Task: estimate the r2SCAN+rVV10 result for an isolated Cu adatom on Mo(110) with 25% Ti in the top layer (remark: the added element's arrangement is assumed).
Answer: distance to the nearest Mo atom (at the easiest hop's saddle) 2.44 Å, height above the clean surface's outermost atom (at the easiest hop's saddle) 1.96 Å, Bader charge (at the easiest hop's saddle) -0.34 e and magnitude of its Hirshfeld spin moment (at the easiest hop's saddle) 0.00 μB